{"compound": "MgPoO3", "space_group": "Pnma", "method": "r²SCAN", "6p orbital population per Po atom (occupied states)": 1.7, "occupied Po 6p band center relative to the valence band maximum [eV]": -4.33, "2p orbital population per O atom (occupied states)": 5.2, "occupied O 2p band center relative to the valence band maximum [eV]": -2.46}
{"compound": "tetragonal Fe₂Pd₉Sn", "space_group": "P4/mmm, No. 123", "method": "r²SCAN", "net magnetic moment μ [μ_B/atom]": 0.75}
{"compound": "Hf2Pt3Au3", "space_group": "R32", "method": "r²SCAN", "interband ε2 averaged over 800–2500 nm": 26}
{"compound": "orthorhombic SrSn₂F₁₁", "space_group": "Cmmm, No. 65", "method": "r²SCAN", "5s orbital population per Sn atom (occupied states)": 0.5, "occupied Sn 5s band center relative to the valence band maximum [eV]": -5.71, "5p orbital population per Sn atom (occupied states)": 0.6, "occupied Sn 5p band center relative to the valence band maximum [eV]": -3.16, "2p orbital population per F atom (occupied states)": 5.6, "occupied F 2p band center relative to the valence band maximum [eV]": -1.53}
{"compound": "orthorhombic Sr₂FeGe₂O₇", "space_group": "P2₁2₁2, No. 18", "method": "r2SCAN+U", "shear modulus G [GPa]": 28.8, "Young's modulus [GPa]": 77.2, "Poisson ratio": 0.34, "volumetric mass density [g cm⁻³]": 4.48, "bulk modulus B [GPa]": 79.6, "Ranganathan–Ostoja-Starzewski anisotropy index": 0.42}
{"compound": "rhombohedral CaGa₂Sb₂", "space_group": "R3̄m, No. 166", "method": "r2SCAN+rVV10", "interband absorption onset energy [eV]": 0.88, "percentage of solar radiation absorbed by an opaque slab [%]": 58, "visible transmittance T_vis at a film thickness of 10 nm [%]": 25, "spectral width of the hyperbolic regime [eV]": 0.00, "interband ε2 averaged over 800–2500 nm": 1.8}
{"compound": "Rh₂O₃(II)", "method": "r²SCAN", "elastic modulus c44 [GPa]": 161, "elastic modulus c55 [GPa]": 110, "elastic modulus c66 [GPa]": 109}
{"compound": "SrNiN3", "space_group": "C2/m", "method": "r2SCAN shifted to the HSE06 gap", "index of refraction along b at a wavelength of 589 nm": 2.34, "n (λ = 589 nm, E at 3° to a)": 3.03, "refractive index at 589 nm approximately along c*": 4.16}
{"compound": "trigonal K₃HCl₂", "space_group": "P3̄m1, No. 164", "method": "r2SCAN+rVV10", "computed Eg (direct) [eV]": 4.71}
{"compound": "orthorhombic ScZr₆Zn", "space_group": "Amm2, No. 38", "method": "r²SCAN", "Sc 3d PDOS at EF (states/eV/Sc atom)": 1.22, "Zr 4d PDOS at EF (states/eV/Zr atom)": 1.22, "Zn 3d PDOS at EF (states/eV/Zn atom)": 0.020}
{"compound": "Ba2InZrO6", "space_group": "Fm-3m", "method": "r²SCAN", "reflectance dip wavelength [nm]": 730, "reflectivity at the dip [%]": 0.0}
{"compound": "tetragonal NH₄CsBr₂", "space_group": "I4₁/amd, No. 141", "method": "r²SCAN", "average volume per atom [Å^3/atom]": 22.2}
{"compound": "orthorhombic YCuSe₂", "space_group": "Pnma, No. 62", "method": "r²SCAN", "computed Eg (direct) [eV]": 1.65}
{"compound": "monoclinic RaYbAgS₃", "space_group": "C2/m, No. 12", "method": "r²SCAN", "Ag 4d PDOS at EF (states/eV/Ag atom)": 0.50, "Ra 6d PDOS at EF (states/eV/Ra atom)": 0.052, "Yb 5d PDOS at EF (states/eV/Yb atom)": 0.057, "Yb 4f PDOS at EF (states/eV/Yb atom)": 2.49, "S 3p PDOS at EF (states/eV/S atom)": 0.53}
{"compound": "orthorhombic YBi₂WO₈", "space_group": "Cmmm, No. 65", "method": "r²SCAN", "shortest W–O distance [Å]": 1.90, "shortest Bi–O distance [Å]": 2.19, "shortest Y–O distance [Å]": 2.24}
{"compound": "orthorhombic Sc₂TiPt₂In₃", "space_group": "Amm2, No. 38", "method": "r²SCAN", "compression modulus [GPa]": 112}